Computed values

- NaCl [Fm-3m], in tension along [110], other stresses relaxed: r²SCAN (remark: past the first instability in r2SCAN) minimum Na–Cl distance at maximum stress among atoms that are neighbors in the unstrained crystal 2.66 Å, max. Na-Cl interatomic distance at max. stress (zero-strain neighbor list) 3.20 Å